When the band of the bend of SiH bonded to Ge and two Si (2 modes per cell) at the reacting site after the step SiH3CH3(g) → SiH2CH3* + H* (at the two atoms of one dimer (bare Si and bare Ge)) on clean Si(001)-2×1 (2.4 nm² cell) is calculated with DFT-PBEsol (remark: not checked against measurements; the product may have lower forms; rough, from few k-points), the sum of the two in-plane components of the infrared intensity per cell is 490 km/mol.
We ran DFT-PBEsol on the band of the antisymmetric C-H stretch of CH2 bonded to two C (mixed with the antisymmetric C-H stretch of CH2 bonded to C and Si; one mode per cell) at the reacting site after the step O-H* + Si(nPr)Cl3 → O-Si(nPr)Cl2* + HCl on amorphous SiO₂ slab bearing 4.1 OH per square nanometer of surface (simulation cell of 1.5 nm²) (remark: not checked against measurements; one small patch, and a learned potential made the glass; the product may have lower forms; rough, from few k-points) and found that its sum of the two in-plane components of the infrared intensity per cell is 0.5 km/mol.
When the band of the twist of SiH2 bonded to I and N (mixed with the bend of NH bonded to two Si; skeletal bend at SiH2 bonded to I and N; one mode per cell) at the reacting site after the step N-H* + SiH2I2 → N-SiH2I* + HI on β-Si₃N₄(0001) with NH₂ and NH coverages of 6.0 and 6.0 nm⁻² (simulation cell of 1.5 nm²) is calculated with rev-vdW-DF2 (remark: not checked against measurements; the product may have lower forms), the IR intensity per cell with the field normal to the surface is 37 km/mol.
We ran DFT-PBEsol on the band of the antisymmetric Hf-Cl stretch of Cl bonded to Hf (2 modes per cell) at the reacting site after the step C-H* + HfCl4 → C-HfCl3* + HCl on diamond(111), with one H on each top C atom (0.9 nm² cell) (remark: not checked against measurements; the product may have lower forms) and found that its IR intensity per cell with the field normal to the surface is 0.2 km/mol.
When the band of the antisymmetric deformation of CH3 bonded to N (11 modes per cell) at the reacting site after the step Si-H* + Hf(NMe2)4 → Si-Hf(NMe2)3* + HNMe2 on H-saturated Si₀.₅Ge₀.₅(100)-(2×1) with one H per dimerized surface atom (simulation cell of 1.2 nm²) is calculated with r2SCAN+rVV10 (remark: not checked against measurements; this method's intensities are noisy on Si and Ge, and weak ones by twofold or more; one random arrangement of the alloy; the product may have lower forms), the IR intensity per cell with the field normal to the surface is 20 km/mol.
When the band of the rock of CH3 bonded to Si (the highest in wavenumber of 3 such; 3 modes per cell) at the reacting site after the step O-H* + SiMe3(NMe2) → O-SiMe3* + HNMe2 on hydroxylated m-HfO₂(-111) with 2.3 terminal and 2.3 bridging OH groups per nm² (simulation cell of 1.3 nm²) is calculated with r2SCAN+rVV10 (remark: not checked against measurements; the product may have lower forms), the IR intensity per cell with the field normal to the surface is 0.5 km/mol.
We ran DFT-PBEsol on the band of the bend of OH bonded to two Al (the highest in wavenumber of 3 such; 8 modes per cell) at the reacting site before the step O-H* + MoOCl4 → O-MoOCl3* + HCl on hydroxyl-covered (0001) face of alpha-Al₂O₃ with 15.3 bridged OH groups/nm² (simulation cell of 1.4 nm²) (remark: not checked against measurements; less sure, as it couples to atoms that were held; rough, from few k-points) and found that its sum of the two in-plane components of the infrared intensity per cell is 1200 km/mol.
We ran r2SCAN+rVV10 on the band of the in-plane vibration of H bonded to three Mo (the lower in wavenumber of 2 such; one mode per cell) at the reacting site before the step Br* + H* → HBr (earlier: HBr dissociates at a bond to H) on bare Mo(110) (1.1 nm² cell) (remark: not checked against measurements) and found that its IR intensity per cell with the field normal to the surface is 0.1 km/mol.
When the band of the less bonded N-H stretch of hydrogen-bonded NH2 bonded to Al (one mode per cell) at the reacting site after the step N-H* + SiMe3(NMe2) → N-SiMe3* + HNMe2 on AlN(10-10) surface with each top-layer Al capped by one NH₂ and each top-layer N by one H (simulation cell of 0.9 nm²) is calculated with DFT-PBEsol (remark: not checked against measurements; the product may have lower forms; rough, from few k-points), the sum of the two in-plane components of the infrared intensity per cell is 120 km/mol.
When the band of the skeletal bend at N bonded to two C and Hf (mixed with the torsion of CH3 bonded to C; skeletal bend at Hf bonded to Ge and three N; the 3rd highest in wavenumber of 3 such; one mode per cell) at the reacting site after the step Ge-H* + Hf(NEtMe)4 → Ge-Hf(NEtMe)3* + HNEtMe on dimerized Ge(100) slab (2×1 reconstruction, one terminal H per dimer atom) (simulation cell of 1.3 nm²) is calculated with DFT-PBEsol (remark: not checked against measurements; the product may have lower forms; rough, from few k-points), the sum of the two in-plane components of the infrared intensity per cell is 14 km/mol.
We ran r2SCAN+rVV10 on the band of the rock of CH3 bonded to Si (mixed with the antisymmetric Si-C stretch of CH3 bonded to Si; the 3rd highest in wavenumber of 3 such; 3 modes per cell) at the reacting site after the step O-H* + SiMe3(NMe2) → O-SiMe3* + HNMe2 on In₂O₃(111) (bixbyite, hydroxylated, 3.4 bridging OH/nm²) (simulation cell of 1.8 nm²) (remark: not checked against measurements; noisy force constants; the product may have lower forms) and found that its IR intensity per cell with the field normal to the surface is 0.4 km/mol.
When the band of the O-H stretch of OH bonded to three Mg (12 modes per cell) on hydroxylated MgO(111), with 13.1 bridging OH per nm² (0.9 nm² cell) is calculated with rev-vdW-DF2 (remark: not checked against measurements), the IR intensity per cell with the field normal to the surface is 18 km/mol.
When the band of the up-and-down vibration of H bonded to three Ru (16 modes per cell) on Ru(0001), with a full layer of H in fcc hollows (simulation cell of 1.0 nm²) is calculated with DFT-PBEsol (remark: not checked against measurements), the IR intensity per cell with the field normal to the surface is 1.1 km/mol.
We ran rev-vdW-DF2 on the band of the bend of OH bonded to Ga (the highest in wavenumber of 4 such; 2 modes per cell) on hydroxylated (010) surface of β-Ga₂O₃ with terminal and bridging OH densities of 5.8 and 5.8 nm⁻² respectively (simulation cell of 1.4 nm²) (remark: not checked against measurements) and found that its IR intensity per cell with the field normal to the surface is 75 km/mol.
When the band of the C-H stretch of CH bonded to C and Si (2 modes per cell) at the reacting site after the step C2H2(g) → C2H2* (at the two atoms of one dimer (bare Si and bare Si)) on otherwise H-covered 3C-SiC(001)-2×1 (simulation cell of 1.5 nm²) is calculated with DFT-PBEsol (remark: not checked against measurements; the product may have lower forms; rough, from few k-points), the sum of the two in-plane components of the infrared intensity per cell is 5.6 km/mol.
We ran DFT-PBEsol on the band of the bend of GaH bonded to three N (9 modes per cell) on GaN(0001), with H on three in four of the top Ga atoms (simulation cell of 1.0 nm²) (remark: not checked against measurements; the slab has an unscreened polarization field) and found that its IR intensity per cell with the field normal to the surface is 0.0 km/mol.